Simulation summary

(100)-oriented MnSc2Ge2 surface in P4/mbm, 6.5 Å thin film by DFT-r2SCAN (remark: not the ground state) -> work function 3.28 eV
(110)-oriented RhIr4Mo5 surface in P4/mmm, 5.8 Å thin film by DFT-PBEsol -> work function 4.74 eV
ZnCd3SeTe3 in Pmm2, Sb_{Cd} defect (next to 1 Se and 3 Te), site fraction 1/12 by DFT-r2SCAN -> substitution energy 2.63 eV
Al3VZr2 in R-3m, Ge_{Al} defect, site fraction 1/12 by DFT (LDA) -> density of states within about 0.4 eV of the Fermi level 0.916 states/eV per atom
Ni6VSi in P4/mmm, Pt_{Ni} defect (next to 8 Ni and 4 Si), Pt doping level: 16.7% by DFT (LDA) (remark: doubtful: the average over energy may be far from the value at the Fermi level itself, and can even change the other way) -> density of states within about 0.4 eV of the Fermi level 0.850 states/eV per atom
Mn2SbVO6 in P2_1/c by DFT-HSE06 (remark: not the ground state) -> lattice constant a 5.228 Å, lattice constant b 5.373 Å, lattice constant c 9.238 Å, density 5.842 g/cm³, mean distance to the nearest neighbour 2.010 Å, β of the conventional cell 124.0 °
AgCu in P4/mmm by SevenNet-l3i5 (machine-learned potential) -> energy of formation 0.03 eV/atom
(101)-oriented Ni4Co surface in I4/m, 8.8 Å thin film by DFT-PBEsol -> work function 4.65 eV
Pt4VSSe9 in P3m1, v_{Pt}⁰ defect (site 3 of 4), calculated in a cell of 45 atoms by r²SCAN+D3(BJ)-ATM -> density of states within about 0.4 eV of the Fermi level 0.427 states/eV per atom, spin polarisation near the Fermi level 32.65 %, net spin moment of the cell 3.914 μB, largest spin moment on one atom 1.679 μB
CuAuCaGe2 in I-4m2 by DFT-r2SCAN -> density of states within about 0.4 eV of the Fermi level 0.304 states/eV per atom
hexagonal WC in P-6m2, Ru substituting for W, 1 in 18 by DFT-r2SCAN -> density of states within about 0.4 eV of the Fermi level 0.119 states/eV per atom
(010)-oriented FeBaN3 surface in C2/m, 4.4 Å thin film by DFT-r2SCAN -> net moment 0.20 μB/atom
Mo13Ti3 in Amm2, Nb_{Mo} defect (site 6 of 7), site fraction 1/26 by DFT-r2SCAN -> substitution energy 0.02 eV
AlIn5As2P2Sb2 in Pm by PET-OMAD-S (machine-learned potential) -> volume 28.3 Å³/atom
Ni2Co4Ir in R3m by DFT-r2SCAN -> volume 11.4 Å³/atom
ZnCd2SSe2 in Pm, V_{Cd}⁰ defect (site 1 of 4), 48-atom cell, chemical potentials of the pure elements by MS0 (remark: doubtful: it includes the strain energy of another functional's geometry) -> defect formation energy 3.34 eV